Computed values

## Zn at the coherent Ir(111)/Ru(0001) interface, one impurity atom per 0.77 nm², near-coincidence match of 1:1 surface cells, in-plane rotation 0°, misfit accommodated by straining the ruthenium 0.5% and 0.5%
RPBE results
remark: the same calculation in r2SCAN missed its lab check; an idealized interface, with no sites tried inside the Ru; the conductor would break within itself first
Rice-Wang change in work of separation per solute atom, solute on the Ru fracture surface (negative if embrittling): -0.39 eV

## P substituting for Al at the coincidence interface of Al-terminated θ-CuAl2(001) with Ti(0001), one impurity atom per 1.08 nm², near-coincidence match of 3:15 surface cells, in-plane rotation 15°, misfit accommodated by straining the titanium 0.1% and -3.6%
DFT (PBEsol) results
remark: the same calculation in r2SCAN missed its lab check; an idealized interface, with no sites tried inside the Ti; the partner has distorted; may depend strongly on the coverage; the interface was relaxed in a higher electronic state; the conductor would break within itself first; the fracture surfaces are metastable
Rice-Wang change in work of separation per solute atom, solute on the CuAl2 fracture surface (negative if embrittling): 0.76 eV

## Ru at the coincidence interface of Ir(111) with β-Si3N4(0001), one solute atom per 1.60 nm², matched at 25:3 surface cells, rotated by 30°, Si3N4 strained by 3.2% and 3.2%
RPBE results
remark: the same calculation in r2SCAN missed its lab check; an idealized interface, with no sites tried inside the Si3N4; the fracture surfaces are metastable
Rice-Wang change in work of separation per solute atom, solute on the Ir fracture surface (negative if embrittling): -0.02 eV

## Rh(Ge) Σ11 (113)/[1-10] symmetric tilt grain boundary, fcc Rh host with Ge at the boundary, 1 solute atom per 0.84 nm²
r2SCAN meta-GGA results
remark: only its sign was checked against measurements
Rice-Wang embrittlement energy per solute atom, signed negative for embrittlers and positive for cohesion enhancers, solute not redistributed after cleavage: -0.98 eV
change in work of separation per unit area (solute left in its as-cleaved position): -0.19 J m⁻²

## Cu substituting for Mo at the coincidence interface of tetragonal MoSi2(110) with N-terminated wurtzite AlN(000-1), one solute atom per 0.71 nm², matched at 4:9 surface cells, rotated by 0.1°, AlN strained by -2.8% and -3.1%
r2SCAN meta-GGA results
remark: this method missed its lab check; an idealized interface, with no sites tried inside the AlN; may depend strongly on the coverage; the conductor would break within itself first; the fracture surfaces are metastable
Rice-Wang change in work of separation per solute atom, solute on the MoSi2 fracture surface (negative if embrittling): -1.86 eV
ΔW_sep/A, solute on the MoSi2 fracture surface: -0.42 J m⁻²

## Ti_Al substitution at the CSL Σ7 (321)[-111] symmetric tilt boundary in RuAl (CsCl structure), 1 solute atom per 1.00 nm²
r2SCAN meta-GGA results
remark: not checked against measurements; the host has moments that may be an artifact
Rice-Wang strengthening energy per solute atom (positive = strengthening, negative = embrittling), solute in its most stable site on either fracture surface: -0.05 eV
segregation-induced change in ideal work of fracture per unit area, solute at its most stable site on either fracture surface: -0.01 J m⁻²
free-surface segregation energy ΔE_seg^FS in RuAl, relative to the solute on a substitutional bulk site, for the most stable site on either fracture surface (negative = segregation favored): -0.02 eV

## Mn substituting for Al at the coincidence interface of Al-terminated θ-CuAl2(001) with two sheets of graphene, a single solute atom per 1.08 nm², 3:20 in-plane cell ratio, misoriented by 15°, graphene strained 3.5%/-0.4%
RPBE+D4 results
remark: the same calculation in r2SCAN missed its lab check; an idealized interface, with no sites tried inside the graphene; its dispersion energy is unsure; its electronic state is unsure
Rice-Wang change in work of separation per solute atom, solute on the CuAl2 fracture surface (negative if embrittling): -0.06 eV

## Bi at the coincidence interface of Cu(111) with Ta-terminated rock-salt TaN(111), one solute atom per 0.72 nm², matched at 13:9 surface cells, rotated by 13.9°, TaN strained by -2.3% and -2.3%
r2SCAN meta-GGA results
remark: this method missed its lab check; an idealized interface, with no sites tried inside the TaN; the partner has distorted; the conductor would break within itself first
Rice-Wang change in work of separation per solute atom, solute on the Cu fracture surface (negative if embrittling): -2.41 eV
work of separation with solute minus that without, per area (solute on the Cu side of the fracture): -0.54 J m⁻²

## Cu_W at the coincidence interface of tetragonal WSi2(110) with 3C-SiC(111) terminated by Si, interfacial solute density of one atom per 0.71 nm², 4:9 surface cells in coincidence at 0.2°, SiC side strained by -1.7% and -2.5%
RPBE results
remark: the same calculation in r2SCAN missed its lab check; an idealized interface, with no sites tried inside the SiC
Rice-Wang change in work of separation per solute atom, solute on the WSi2 fracture surface (negative if embrittling): -1.15 eV

## Sb at the Σ13 (431)[-111] symmetric tilt grain boundary in bcc Mo, 1 solute atom per 1.01 nm²
RPBE results
remark: only its sign in r2SCAN was checked against measurements
Rice-Wang embrittlement energy per solute atom, signed negative for embrittlers and positive for cohesion enhancers, solute not redistributed after cleavage: -1.82 eV

## Mn in place of an interfacial Al atom in the RuAl(110)/Ti(0001) coincidence cell, one impurity atom per 1.26 nm², near-coincidence match of 10:18 surface cells, in-plane rotation 5.3°, misfit accommodated by straining the titanium -2.2% and -4.2%
DFT (PBEsol) results
remark: the same calculation in r2SCAN missed its lab check; an idealized interface, with no sites tried inside the Ti; a lower structure may exist; a lower, rearranged form isn't counted; the conductor would break within itself first
Rice-Wang change in work of separation per solute atom, solute on the RuAl fracture surface (negative if embrittling): -0.12 eV

## Mg substituting for Si at the coincidence interface of tetragonal WSi2(110) with Ti-terminated TiN(111), interfacial solute density of one atom per 0.71 nm², 4:9 surface cells in coincidence at 0.2°, TiN side strained by 1.2% and 0.4%
RPBE results
remark: the same calculation in r2SCAN missed its lab check; an idealized interface, with no sites tried inside the TiN; the conductor would break within itself first
Rice-Wang change in work of separation per solute atom, solute on the WSi2 fracture surface (negative if embrittling): -1.00 eV

## Co substituting for Ru at the coincidence interface of RuAl(110) with Ta-terminated WC-type TaN(0001), interfacial solute density of one atom per 1.51 nm², 6:10 surface cells in coincidence at 24.7°, TaN side strained by 1.6% and -0.5%
RPBE results
remark: the same calculation in r2SCAN missed its lab check; an idealized interface, with no sites tried inside the TaN; the conductor would break within itself first
Rice-Wang change in work of separation per solute atom, solute on the RuAl fracture surface (negative if embrittling): 0.07 eV

## H segregated to the coincidence interface between Cu(111) and N-terminated wurtzite AlN(000-1), interfacial solute density of one atom per 0.72 nm², 13:9 surface cells in coincidence at 13.9°, AlN side strained by -2.2% and -2.2%
r2SCAN meta-GGA results
remark: this method missed its lab check; an idealized interface, with no sites tried inside the AlN; the cell's two interfaces act on each other across the thin layer; the fracture surfaces are metastable; the conductor would break within itself first; includes a transfer of charge that parted faces wouldn't have
Rice-Wang change in work of separation per solute atom, solute on the AlN fracture surface (negative if embrittling): -1.95 eV
ΔW_sep/A, solute on the AlN fracture surface: -0.43 J m⁻²

## Zn segregated to the coincidence interface between W(001) and TiN(001), interfacial solute density of one atom per 0.80 nm², 8:9 surface cells in coincidence at 45°, TiN side strained by -0.2% and -0.2%
r2SCAN meta-GGA results
remark: this method missed its lab check; an idealized interface, with no sites tried inside the TiN
Rice-Wang change in work of separation per solute atom, solute on the W fracture surface (negative if embrittling): -0.95 eV
work of separation with solute minus that without, per area (solute on the W side of the fracture): -0.19 J m⁻²

## substitutional Cu on the Si site at the Si-terminated CoSi2(111)/N-terminated WC-type TaN(0001) coincidence interface, interfacial solute density of one atom per 0.86 nm², 7:12 surface cells in coincidence at 10.9°, TaN side strained by -2.2% and -2.2%
RPBE results
remark: the same calculation in r2SCAN missed its lab check; an idealized interface, with no sites tried inside the TaN; a lower structure may exist; the clean interface may be only metastable; the conductor would break within itself first; the fracture surfaces are metastable
Rice-Wang change in work of separation per solute atom, solute on the CoSi2 fracture surface (negative if embrittling): 0.82 eV

## Ag at the (10-13)[1-210] symmetric tilt grain boundary of hcp Ru, 1 solute atom per 0.67 nm²
RPBE results
remark: only its sign in r2SCAN was checked against measurements
Rice-Wang embrittlement energy per solute atom, signed negative for embrittlers and positive for cohesion enhancers, solute not redistributed after cleavage: -1.59 eV

## Au impurity at the coincidence interface of (110)-oriented Mo and (0001)-oriented Ru, one impurity atom per 1.05 nm², near-coincidence match of 15:16 surface cells, in-plane rotation 24.7°, misfit accommodated by straining the ruthenium 3% and 0.9%
RPBE results
remark: the same calculation in r2SCAN missed its lab check; an idealized interface, with no sites tried inside the Ru
Rice-Wang change in work of separation per solute atom, solute on the Ru fracture surface (negative if embrittling): -0.91 eV

## Sn substituting for Ni at the Σ3 (111)[1-10] symmetric tilt grain boundary in NiAl with the CsCl structure, 1 solute atom per 0.57 nm²
RPBE results
remark: not checked against measurements; the fracture surfaces are metastable
Rice-Wang strengthening energy per solute atom (positive = strengthening, negative = embrittling), solute in its most stable site on either fracture surface: -2.76 eV

## B substituting for Si at the coincidence interface of tetragonal MoSi2(110) with bcc Ta(110), one solute atom per 1.06 nm², matched at 3:7 surface cells, rotated by 24.7°, Ta strained by 1.4% and -3.1%
DFT (PBEsol) results
remark: the same calculation in r2SCAN missed its lab check; an idealized interface, with no sites tried inside the Ta; the conductor would break within itself first
Rice-Wang change in work of separation per solute atom, solute on the MoSi2 fracture surface (negative if embrittling): -0.07 eV

## Pd at the Σ13 (431)[-111] symmetric tilt grain boundary in fcc Cu, one solute atom per 0.98 nm²
DFT (PBEsol) results
remark: only its sign in r2SCAN was checked against measurements
Rice-Wang embrittlement energy per solute atom, signed negative for embrittlers and positive for cohesion enhancers, solute not redistributed after cleavage: 0.26 eV

## tetragonal MoSi2(110) ∥ Ru(0001) coincidence interface with Sb on an Si site, one impurity atom per 1.24 nm², near-coincidence match of 7:19 surface cells, in-plane rotation 4.2°, misfit accommodated by straining the ruthenium 1.6% and 1.3%
RPBE results
remark: the same calculation in r2SCAN missed its lab check; an idealized interface, with no sites tried inside the Ru; the conductor would break within itself first
Rice-Wang change in work of separation per solute atom, solute on the Ru fracture surface (negative if embrittling): -2.43 eV

## interfacial Pd in the Mo(110)/Ta-TaN(0001) coincidence interface (Ta-terminated TaN, WC structure type), interfacial solute density of one atom per 1.05 nm², 15:14 surface cells in coincidence at 0.4°, TaN side strained by 1.4% and -0.7%
r2SCAN meta-GGA results
remark: this method missed its lab check; an idealized interface, with no sites tried inside the TaN; the host has moments that may be an artifact
Rice-Wang change in work of separation per solute atom, solute on the TaN fracture surface (negative if embrittling): -1.30 eV
ΔW_sep/A, solute on the TaN fracture surface: -0.20 J m⁻²

## palladium at the coincidence-lattice interface of iridium (111) with the oxygen-terminated (0001) face of α-quartz SiO2, interfacial solute density of one atom per 0.83 nm², 13:4 surface cells in coincidence at 13.9°, SiO2 side strained by -0.4% and -0.4%
DFT (PBEsol) results
remark: the same calculation in r2SCAN missed its lab check; an idealized interface, with no sites tried inside the SiO2; the partner has distorted; the fracture surfaces are metastable; the bare oxygen-rich face may have a lower form
Rice-Wang change in work of separation per solute atom, solute on the Ir fracture surface (negative if embrittling): 0.36 eV